Simulation summary

Hf(CH3O)(MeCp)2 adsorbed on Si-terminated HfSi(210) (axes b < c < a) was studied in rev-vdW-DF2, where its intra-adsorbate C–O bond length equals 1.44 Å.